AlCdSbS [Pmn2₁, #31] by HSE06 => computed minimum direct band gap 1.42 eV